First-principles data

Task: estimate the transition-state theory on r2SCAN+rVV10 result for the etch step (*Si)2(*SiI)SiI + HF(g) → (*Si)2SiIF + *SiHI (HF breaking the Si-Si dimer bond) on I-Si(100) surface (2×1, 1 I on each dimer atom) (periodic slab with a lateral area of 1.18 nm²) (remark: this method missed its lab check on barriers; a higher saddle may lie on the way; a lower path may exist; includes the strain of a crowded layer).
Answer: log10 of the elementary-step rate per free surface site in s⁻¹ from the gas at p = 1 Torr and T = 25 °C -31.7, log10 of the elementary-step rate per free surface site in s⁻¹ from the gas at p = 1 Torr and T = 250 °C -16.8, log10 of the elementary-step rate per free surface site in s⁻¹ from the gas at p = 1 Torr and T = 600 °C -8.8, log₁₀ of the surface reaction rate constant k (s⁻¹) from the adsorbed state at 25 °C -26.7 and log₁₀ of the surface reaction rate constant k (s⁻¹) from the adsorbed state at 250 °C -10.4

Q: What does DFT-r2SCAN give for cobalt at the coherent heterophase boundary joining the (111) plane of rhodium to the (0001) plane of ruthenium (areal solute density 1/0.75 nm⁻², commensurate 1:1 surface cells, θ = 0°, ε(Ru) = -0.6%, -0.6%) (remark: not checked against measurements; an idealized interface, with no sites tried inside the Ru; the host has moments that may be an artifact; the conductor would break within itself first)?
A: The FS segregation energy on the Ru side of the fracture (reference: substitutional solute in bulk Rh, negative = bound) is 0.70 eV.

Task: estimate the DFT-r2SCAN result for Ta incorporated on the Al sublattice in AlN (total magnetic moment 1 μB for q = +1 and 2 μB for q = 0) (remark: such energies were too low in their lab check).
Answer: vertical emission energy for radiative electron capture at charge state +1 0.68 eV, vertical optical ionization energy, electron to the conduction band, initial charge state 0 2.17 eV, vertical photoluminescence energy for hole capture at charge 0 2.73 eV and vertical photoionization energy for hole emission from charge state +1 4.23 eV

Task: estimate the optB86b-vdW on r2SCAN geometries result for Zn migration by the vacancy mechanism in Ti2AlC (P63/mmc) (on Al's site, paired with a vacancy of Al) (remark: not checked against measurements).
Answer: solute–vacancy binding enthalpy at 0 K (positive when the pair is bound) 0.06 eV

Q: What does r2SCAN molecular dynamics give for the recoil ejection of Ti(OH) from the surface of hydroxylated anatase TiO2(001), with 4.7 terminal OH per nm² (kick along the outward normal to the group Ti(OH) as a whole, which has 4 Ti-O bonds to the surface and whose Ti lies 2.25 Å below the highest atom, 1.28 nm² cell at 0 K) (remark: not checked against measurements; the threshold for a recoil of one of its atoms alone could be quite different)?
A: The Eth (Ti ejected as TiO(OH)) is 15.9 eV.

Task: estimate the PBEsol on HSE06 geometries result for a pair made of N incorporated on the O sublattice and Ag incorporated on the Zn sublattice in ZnO (charge +3, spin 1/2, about Cs symmetry, nucleus: O with 3 Zn at 1.93 to 2.02 Å and 1 Ag at 2.00 Å, 3.11 Å from the atom with the most spin, mean of 2 alike).
Answer: isotropic hyperfine interaction with the oxygen-17 nucleus -3.81 MHz, ¹⁷O anisotropic HFCC A_aniso (A∥ = A_iso + 2A_aniso) 1.77 MHz, ¹⁷O NQCC -2.54 MHz and N↑ − N↓ in the atom's Voronoi cell -0.011 electrons

Q: What does DFT-r2SCAN give for a Ga atom (with a share of the trapped electrons; neighbours O at 1.84, 1.84 and 1.87 Å; nearest metal Ga at 2.40 Å; 1.68 Å from the defect) at an O vacancy (charge 0; the missing O was bonded to 2 Ga and 1 Zn; nearest metals Ga at 1.6 Å, Ga at 1.7 Å, Zn at 2.6 Å, Ga at 3.0 Å and Ga at 3.3 Å) in amorphous ternary oxide containing gallium and zinc in a mole ratio of 5 to 1 (remark: a learned potential made the glass)?
A: The ns(defect) − ns(no defect) within the same atom's sphere is 0.08.

Task: estimate the r2SCAN+rVV10 result for the reaction SiH3* + H* → SiH2* + H2(g) (elimination from an adsorbed fragment; the group's H leaves with the other site's H) at the two atoms of one dimer (Si-SiH3 and Si-H) on otherwise H-covered cubic SiC(001)-2×1 (3C polytype) (1.52 nm² slab cell).
Answer: transition-state interatomic distance of the H–H bond made in the reaction 0.82 Å, TS bond length of the shorter of the two Si–H bonds that are cleaved 2.16 Å, transition-state interatomic distance of the Si–H bond broken in the reaction, larger of two values 2.34 Å and lower limit of the transition-state imaginary frequency 254 1/cm

Q: What does ωB97M-V//ωB97X-D3(BJ) give for the gas-phase protolysis TiCpCl3 + HI → TiCl3I + CpH (remark: this method missed its lab check on transition metals' reaction enthalpies)?
A: The ΔrH(298 K) is 49.1 kJ/mol, the molar Gibbs energy change on reaction at 100 °C and a pressure of 1 bar is 41.7 kJ/mol, the molar Gibbs energy change on reaction at 200 °C and a pressure of 1 bar is 40.1 kJ/mol, the molar Gibbs energy change on reaction at 300 °C and a pressure of 1 bar is 38.7 kJ/mol and the molar Gibbs energy change on reaction at 400 °C and a pressure of 1 bar is 37.5 kJ/mol.

Q: What does DFT-HSE06 give for a pair made of H at an interstitial site and B incorporated on the In sublattice in InP (charge 0, spin 1/2, about C3v symmetry, nucleus: In with 4 P at 2.56 to 2.57 Å, 10.76 Å from the atom with the most spin, mean of 3 alike) (remark: this charge is never the stable one; the isotropic part lacks core polarization)?
A: The principal ¹¹⁵In hyperfine coupling constant of smallest magnitude is 6.49 MHz, the ¹¹⁵In A-tensor principal component (middle in magnitude) is 6.56 MHz and the largest-magnitude principal value of the ¹¹⁵In hyperfine tensor is 7.45 MHz.

Q: What does DFT-HSE06 give for interstitial oxygen near the interface between Al2O3 and Ge(001) (0.6 Å into the Ge from interface 2, the lower (001) face of Ge against Al2O3, bonded to 2 Ge at charge 0, bonded to 1 Al + 2 Ge at charge -2) (remark: one site in one model; one charge is only metastable; not converged with the cell's size; this method missed its lab check)?
A: The ε(0/-2) − E_VBM, Ge is 0.74 eV, the (0/-2) charge transition level below the CBM of Ge is -0.07 eV, the (0/-2) charge transition level above the a-Al2O3 VBM is 2.99 eV and the energy from the 0/-2 transition level up to the amorphous Al2O3 CBM is 2.45 eV.

Task: estimate the TASK on r2SCAN geometries result for F-43m AlSb containing 2.7×10²⁰ cm⁻³ of Si_Sb defects (1.56% of Sb sites) (periodic impurity array (q = 0), undoped r2SCAN+rVV10 latt. params., w/o SOC) (remark: not checked against measurements).
Answer: Fermi energy below the valence band edge for jellium doping of the pure host to the same hole density 0.115 eV

Task: estimate the RPBE ΔSCF on r2SCAN+rVV10 geometries result for a surface Al atom (bonded to 9 Al, and to O of the adsorbate; 0.2 Å above the adsorbate-free surface's top heavy atom) beside the adsorbed product of the step AlMe2(OiPr) → AlMe(OiPr)* + Me* on clean Al(111) surface (coverage 0.91 × 10¹⁴ cm⁻²) (remark: its lab check passed, but had no case like this; the product may have lower forms).
Answer: Al 2p3/2 core-level binding energy (CLBE, Fermi-level reference, aligned to one measured peak) 73.17 eV and XPS chemical shift of Al 2p3/2 from the substrate component 0.53 eV

Q: What does DFT-HSE06 give for an added Se atom (bonded to 2 Si at 2.27 to 2.29 Å and 1 Al at 2.38 Å; 1.4 Å into the amorphous Si3N4 from the interface at the metal face (0001) of Al0.25Ga0.75N) at an N dangling bond (backed by two Si and one Al) with Se in place of the N (charge 0; 1.4 Å into the amorphous Si3N4 from the interface at the metal face (0001) of Al0.25Ga0.75N) in a stack of Si3N4/Al0.25Ga0.75N system (polar Al0.25Ga0.75N orientations) (remark: one small model of the interface)?
A: The net charge on Se from ground-state IAO population analysis is -0.14 e.

Q: What does RPBE//rev-vdW-DF2 give for adsorbed CH2 on Ru(0001) with preadsorbed CH3 at 5.9 per nm² (simulation cell of 1.02 nm² in the surface plane) (remark: the same calculation in rev-vdW-DF2 missed its lab check on clean surfaces)?
A: The formation energy w.r.t. CH4(g) + H2(g) is 1.23 eV and the change in E_ads with respect to the pristine surface (positive = less strongly bound) is 0.29 eV.

Task: estimate the HSE06 (partly with r2SCAN force constants) + T-matrix result for Ti at an interstitial site in c-BAs (q = +1, 3 unpaired spins) (remark: not checked against measurements; leaves out scattering by the defect's spin or reorientation).
Answer: lowest-lying phonon scattering resonance frequency, phase-shift derived, sharp or broad 7.7 THz

Task: estimate the DFT-r2SCAN result for an O atom (neighbours Ga at 1.88 Å (which has 4 O), Ga at 1.89 Å (5 O), Ga at 1.92 Å (4 O); 2.36 Å from the defect) at interstitial H (charge -1; as H on metal; nearest metals Ga at 1.7 Å, Ga at 2.0 Å, In at 3.1 Å, In at 3.1 Å and In at 3.3 Å) in amorphous ternary oxide containing indium and gallium in a mole ratio of 1 to 1 (remark: not checked against measurements; a learned potential made the glass; usually not the lowest form at this charge; without the cell's charged background, about 0.2 eV higher per unit of positive charge; with the core hole its sign may differ).
Answer: ΔEB(O 1s, initial state) with respect to the pristine-film O average 0.26 eV and initial-state chemical shift of the O 1s XPS binding energy from the same atom's defect-free value -0.65 eV

Task: estimate the HSE06 ΔSCF on r2SCAN+rVV10 geometries result for an In atom (in C2H6In; bonded to 2 C, and to 2 O of the surface) of the adsorbed product of the step O-H* + InMe3 → O-InMe2* + CH4 on α-quartz SiO2(10-10) with 7.6 vicinal silanols per nm² (coverage 0.76 × 10¹⁴ cm⁻²) (remark: its lab check passed, but had no case like this; its calibration, in a metal, may not carry over; the product may have lower forms).
Answer: In 3d5/2 binding energy (referenced to the vacuum level of the adsorbate-free surface, calibrated to one measured line) 450.63 eV

Q: What does r2SCAN with semicore states give for an O atom (bonded to 1 In and 3 Zn at 2.00 to 2.19 Å) in amorphous multicomponent oxide with In, Ga and Zn cations in a mole ratio of 2:1:2 (defect-free quenched configuration #7) (remark: such values missed their lab check; a learned potential made the glass)?
A: The ¹⁷O NMR quadrupolar coupling parameter C_Q is -2.55 MHz.

Task: estimate the DFT-r2SCAN result for Cl at the Σ11 (113)[1-10] symmetric tilt grain boundary in bcc W (substitutional at the most open W site, one solute per 1.00 nm²) (remark: this method missed its lab check; the solute relaxes over 1 Å off that site).
Answer: E_seg vs. substitutional solute in bulk W (E_seg < 0: segregation favored) -2.35 eV

Q: What does a collision-limit estimate on r2SCAN-D4//PBE0-D3(BJ) give for the gas-phase reaction [ZnMeF]2 → 2 ZnMeF (remark: not checked against measurements)?
A: The upper bound on log10(k∞/s⁻¹) at 200 °C is 4.1, the upper bound on log10(k∞/s⁻¹) at 300 °C is 6.3 and the upper bound on log10(k∞/s⁻¹) at 400 °C is 7.9.

Q: What does harmonic transition-state theory on r2SCAN+rVV10//rev-vdW-DF2 give for *SiHCl → *SiH + *Cl on the Si/Ti-terminated Ti5Si3(0001) facet (remark: the same calculation in rev-vdW-DF2 missed its lab check on barriers; run without spin, with rev-vdW-DF2's change with spin added; the program warned about an electronic state; no saddle, and the path may rise further)?
A: The decadic logarithm of the forward rate coefficient in s⁻¹ at 200 °C is 11.0, the decadic logarithm of the forward rate coefficient in s⁻¹ at 300 °C is 11.3, the decadic logarithm of the forward rate coefficient in s⁻¹ at 400 °C is 11.6 and the lg(k_rev/s⁻¹) at 300 °C, site-normalised, unit coverages is 1.3.

Q: What does LC-ωPBE-D3(BJ)/SMD//B3LYP-D4 give for Ge–O scission by HF2⁻(aq) in the Ge(OH)3-OSiH3 cluster representing the oxide of SiGe (1 M etchant, no further explicit water, associative path) (remark: this method missed its lab check; with so few waters the separated reactants lie too high, so the etchant seems too reactive)?
A: The Gibbs free energy of association of the separated reactants into the reactant complex at 25 °C is 1.9 kJ/mol, the ΔG‡(TS1) vs. separated reactants (Ge–F formation, 25 °C) is 12.6 kJ/mol, the ΔG(separated reactants → intermediate adduct) at 25 °C is 2.9 kJ/mol, the Gibbs energy of the Ge–O cleavage/H-transfer transition state TS2 at 25 °C relative to the reactants at infinite separation is 31.7 kJ/mol and the Gibbs free energy of the product complex relative to the separated reactants at 25 °C is -15.6 kJ/mol.

Q: What does r2SCAN+rVV10 give for one Kr atom in amorphous-phase GeSe2 (at one cell's bottleneck, in a ring of 10 Ge and 10 Se atoms, centred 2.55 Å from the nearest atom of the undisturbed glass, closest contact Kr to Se 3.10 Å) (remark: a learned potential made the glass)?
A: The jump distance is 6.4 Å, the greatest start-to-end displacement of an atom of the glass matrix in the activated hop is 0.4 Å, the ETS − E(shallower site) for that single hop at coarser settings is 0.79 eV and the energy barrier for that single jump from its lower-energy side at coarser settings is 0.86 eV.

Task: estimate the RPBE//r2SCAN+rVV10 result for the reaction N-H* + BMe3 → N-BMe2* + CH4 (first ligand exchange) on (0001)-oriented beta-Si3N4 with surface concentrations of 6.0 NH2/nm2 and 6.0 NH/nm2 (periodic cell with a 1.50 nm² cross section) (remark: not checked against measurements).
Answer: adsorption energy prior to reaction (negative values indicate binding) 0.14 eV, net energy change from isolated reactants to isolated products -0.96 eV, energy of reaction with all products still adsorbed, relative to the isolated reactants -0.84 eV and energy required to desorb the gaseous product -0.12 eV

Task: estimate the HSE06-D3(BJ)//r2SCAN+rVV10 with a CCSD(T) cluster correction result for the etch step (*GeH)(*Si)2Si(OH) + HF(g) + H2O(g) → (*GeH)(*Si)2SiF + H2O(g) + H2O(g) (HF replacing OH, with H2O as the proton's relay) on dimerized Si0.5Ge0.5(100) with OH at the Si end and H at the Ge end of each dimer, on alternating sides of the row (1.22 nm² surface cell, reaction at Si breaking its 1.66 Å bond, initial-state bond distances 1.66 Å (O), 2.35 Å (Si), 2.36 Å (Si) and 2.47 Å (Ge)) (remark: not checked against measurements; one random arrangement of the alloy).
Answer: energy change on co-adsorbing the two unreacted molecules (negative means bound) -1.19 eV, net energy change from isolated reactants to isolated products -0.36 eV, reaction energy ΔEr (free reactants to adsorbed products, desorption excluded) -1.16 eV and product desorption energy (total for both gas molecules) 0.80 eV

Task: estimate the r2SCAN ΔSCF result for a Zn atom (neighbours O at 1.92, 2.09 and 2.11 Å; H at 1.71 Å; nearest metal Zn at 2.72 Å; 1.71 Å from the defect) at an O vacancy holding two H (charge 0; as two H on metals; the missing O was bonded to 1 Ga and 2 Zn; nearest metals Ga at 1.8 Å, Zn at 2.0 Å, Zn at 2.1 Å, Zn at 2.8 Å and Zn at 3.7 Å) in amorphous Ga-Zn oxide (Ga:Zn = 1:1) (remark: not checked against measurements; a learned potential made the glass).
Answer: Zn 2p XPS binding energy shift vs. the mean over Zn atoms in the defect-free film 0.07 eV

Task: estimate the detailed balance with unit sticking on r2SCAN+rVV10//rev-vdW-DF2 result for CO2 adsorbed on Al-terminated NiAl(100) (remark: the same calculation in rev-vdW-DF2 missed its lab check on binding energies).
Answer: log10 of the desorption rate constant in s⁻¹ at 200 °C -8.8, log10 of the desorption rate constant in s⁻¹ at 300 °C -4.4 and log10 of the desorption rate constant in s⁻¹ at 400 °C -1.3

Q: What does r2SCAN+rVV10 give for orthorhombic (oIII, Pca2_1) HfO2 with 3.12% of its oxygen sites left vacant without charge compensation ((001) orientation, -2% equibiaxial strain, Hf32O62 simulation cell, homogeneous P reversal via polar/spacer layer role exchange)?
A: The mean anion shift relative to the cation sublattice is 0.601 Å and the effective charge per anion over the polarisation reversal path is -2.08 e.

Task: estimate the r2SCAN+rVV10//rev-vdW-DF2 result for the reaction Rh(CH2CHCHCH2)(Cp)* → Rh(CH2CHCHCH2)* + (Cp)* on Rh(111) precovered with 12.7 H per nm² (simulation cell of 1.57 nm² in the surface plane) (remark: the same calculation in rev-vdW-DF2 missed its lab check on clean surfaces' barriers; an adsorbate's ring lies on the surface, and has nearly left its metal; an adsorbed state may be short-lived; the slab's lower magnetic state isn't used; the top lies below the separated reactants or products).
Answer: ETS − EIS, with the adsorbed reactant as initial state -0.03 eV

Q: What does r2SCAN with a full core hole give for an O atom (neighbours Ga at 1.94 Å (which has 5 O), Ga at 2.07 Å (5 O), In at 2.08 Å (5 O), In at 2.36 Å (6 O)) in amorphous In-Ga oxide (In:Ga = 2:1) (defect-free, quenched sample 4, 1 eV broadening, energy scale calibrated to ZnO's measured peak) (remark: such values missed their lab check; a learned potential made the glass)?
A: The photon energy at which the O K-edge absorption cross section first reaches 0.25 Mb is 531.94 eV, the centroid energy of the O K-edge absorption spectrum between 528 and 548 eV is 538.65 eV, the X-ray absorption peak energy Ep (O K edge, 1st of 3 peaks) is 534.5 eV, the O K-edge XAS peak position (peak 2 of 3) is 537.7 eV and the hν at O K-edge XAS peak 3 of 3 is 540.8 eV.

Q: What does DFT-r2SCAN give for an O atom (bonded to 2 In and 2 Zn; 3.58 Å from the defect) at an O vacancy holding two H (charge +2; as one H on metal and a hydroxyl; the missing O was bonded to 2 In and 2 Zn; nearest metals In at 1.9 Å, Zn at 2.1 Å, Zn at 2.2 Å, In at 2.6 Å and Zn at 3.7 Å) in amorphous multicomponent oxide with In, Ga and Zn cations in a mole ratio of 5:1:3 (remark: not checked against measurements; a learned potential made the glass; without the cell's charged background, about 0.2 eV higher per unit of positive charge; with the core hole its sign may differ)?
A: The ΔEB(O 1s, initial state) with respect to the pristine-film O average is -0.01 eV and the initial-state chemical shift of the O 1s XPS binding energy from the same atom's defect-free value is 0.04 eV.